At the HSE06 level, interstitial Au in monoclinic ZrO2 (ground-state configuration along the migration path) (remark: a rival form or path lies close; not checked against measurements) shows a relaxation volume (charge +3, Fermi level at the valence band top) of 14.8 Å³ and a relaxation volume (charge +3, Fermi level at the conduction band bottom) of 13.1 Å³. According to HSE06, a complex of P replacing Si and interstitial H in 3C-SiC (ground-state structure at each charge state q) (remark: not checked against measurements) has a relaxation volume (charge 0) of -0.4 Å³, a slope of the formation energy with tensile biaxial strain in the (001) plane (charge 0) of 7 meV/% and a slope of the formation energy with tensile strain under uniaxial stress along [110] (charge 0) of 4 meV/%. According to DD-r²SCAN, interstitial N in diamond cubic Si (Fd-3m) (in its lowest form at each charge) has a relaxation volume (charge +1, Fermi level at the valence band top) of 6.1 Å³, a relaxation volume (charge +1, Fermi level at the conduction band bottom) of 3.4 Å³, a slope of the formation energy with tensile biaxial strain in the (001) plane (charge +1, Fermi level at the valence band top, minimum over orientations) of -135 meV/%, a slope of the formation energy with tensile biaxial strain in the (001) plane (charge +1, Fermi level at the valence band top, maximum over orientations) of 125 meV/%, a slope of the formation energy with tensile strain under uniaxial stress along [110] (charge +1, Fermi level at the valence band top, minimum over orientations) of -63 meV/% and a slope of the formation energy with tensile strain under uniaxial stress along [110] (charge +1, Fermi level at the valence band top, maximum over orientations) of 135 meV/%. At the r²SCAN level, As on C's site next to N on C's site in C (Fd-3m) (in its lowest form at each charge) shows a relaxation volume (charge +1, Fermi level at the valence band top) of 12.6 Å³, a relaxation volume (charge +1, Fermi level at the conduction band bottom) of 13.5 Å³, a slope of the formation energy with tensile biaxial strain in the (001) plane (charge +1, Fermi level at the valence band top, minimum over orientations) of -680 meV/%, a slope of the formation energy with tensile biaxial strain in the (001) plane (charge +1, Fermi level at the valence band top, maximum over orientations) of -545 meV/%, a slope of the formation energy with tensile strain under uniaxial stress along [110] (charge +1, Fermi level at the valence band top, minimum over orientations) of -429 meV/% and a slope of the formation energy with tensile strain under uniaxial stress along [110] (charge +1, Fermi level at the valence band top, maximum over orientations) of -242 meV/%.